Simulation summary

monoclinic K2Na2Ag2SbBi [Pm] was studied in BEEF-vdW, where its orientationally averaged effective hole mass (harmonic average) equals 0.695 m0 and its Na4Ag2SbBi–K4Ag2SbBi mixing energy (Amm2 endmembers as reference) equals 29.89 meV atom⁻¹.
monoclinic Zn4Lu3YP4O4 [Pm] was studied in r2SCAN meta-GGA, where its orientationally averaged effective hole mass (harmonic average) equals 0.362 m0 and its LuZnPO–YZnPO mixing energy (R-3m endmembers as reference) equals 0.520 meV atom⁻¹.
Within rVV10, a 2D form of orthorhombic GaSF [Pnnm] (2 ML) (remark: doubtful) is found to have an orientationally averaged effective hole mass (harmonic average) of 2.948 m0.
A sheet of Ca2MnBr6 [C2/m] (2 layers) was studied in r2SCAN+rVV10 (remark: doubtful), where its orientationally averaged effective hole mass (harmonic average) equals 1.051 m0.
Within r2SCAN meta-GGA, triclinic Al4Au3AgS2Te6 [P1] is found to have an orientationally averaged effective hole mass (harmonic average) of 0.386 m0.
MgSc2MnO6 [R-3] was studied in r2SCAN+rVV10, where its orientationally averaged effective hole mass (harmonic average) equals 2.383 m0 and its largest atomic spin magnetic moment equals 2.622 μB.
monoclinic Sc2Se3 [P21/m] was studied in r2SCAN+D3(BJ)-ATM, where its orientationally averaged effective hole mass (harmonic average) equals 0.499 m0.
monoclinic Ga3AlCu4O8 [C2/m] was studied in r2SCAN meta-GGA (remark: doubtful), where its orientationally averaged effective hole mass (harmonic average) equals 3.853 m0.
Within optB88-vdW, SrZn2Sb2O8 [P-3] (remark: doubtful) is found to have an orientationally averaged effective hole mass (harmonic average) of 5.672 m0.
Within r2SCAN meta-GGA, monoclinic InLuTeSe [Cm] is found to have an orientationally averaged effective hole mass (harmonic average) of 0.445 m0.
NaS [I4/mmm] was studied in vdW-DF3-opt1 (remark: doubtful), where its orientationally averaged effective hole mass (harmonic average) equals 1.034 m0.
Within HSE06 hybrid DFT, trigonal ordered NaSe0.75S0.25 [P3m1] (remark: doubtful) is found to have an orientationally averaged effective hole mass (harmonic average) of 0.833 m0.
Within SCAN+rVV10, orthorhombic ordered Sc0.8Ga0.2N [Immm] is found to have an orientationally averaged effective hole mass (harmonic average) of 0.421 m0.
Within DFT (PBEsol), cubic Sn4Ir4Ti4LiNa3 [P-43m] (remark: doubtful) is found to have an orientationally averaged effective hole mass (harmonic average) of 0.746 m0.
orthorhombic Zn8N4HF3 [C222] was studied in DFT (PBEsol) (remark: doubtful), where its orientationally averaged effective hole mass (harmonic average) equals 1.174 m0.
A sheet of orthorhombic SiP2 [Pnma] (3 layers) was studied in r2SCAN+D3(BJ), where its orientationally averaged effective hole mass (harmonic average) equals 0.873 m0.
Within r2SCAN meta-GGA, Mg2Ga4SnGeN8 [Amm2] (remark: doubtful) is found to have an orientationally averaged effective hole mass (harmonic average) of 1.238 m0.
Within DFT (PBEsol), orthorhombic GaAgSTe [I212121] (remark: doubtful) is found to have an orientationally averaged effective hole mass (harmonic average) of 0.169 m0.
monoclinic Sc2Al2Na4Te3Se5 [Cm] was studied in HSE06 hybrid DFT, where its orientationally averaged effective hole mass (harmonic average) equals 0.427 m0 and its Na2AlScTe4–Na2AlScSe4 mixing energy (P2/m endmembers as reference) equals 23.48 meV atom⁻¹.
tetragonal HgBe2CdTe4 [I-4] was studied in HSE06 hybrid DFT, where its orientationally averaged effective hole mass (harmonic average) equals 0.256 m0.
Within r2SCAN+D3(BJ), orthorhombic ordered Sn0.5Ge0.5N [Ima2] is found to have an orientationally averaged effective hole mass (harmonic average) of 0.560 m0.
triclinic CdAg2GeTe3S [P1] was studied in r2SCAN meta-GGA, where its orientationally averaged effective hole mass (harmonic average) equals 0.189 m0 and its Ag2CdGeTe4–Ag2CdGeS4 mixing energy (I-4 endmembers as reference) equals 17.03 meV atom⁻¹.
GaAl2P2Sb [Cm] was studied in r2SCAN+SOC (remark: doubtful), where its orientationally averaged effective hole mass (harmonic average) equals 0.399 m0.
Within r2SCAN+rVV10, a sheet of Ga4Se3S [C2/m] (1 layer) (remark: doubtful) is found to have an orientationally averaged effective hole mass (harmonic average) of 3.072 m0.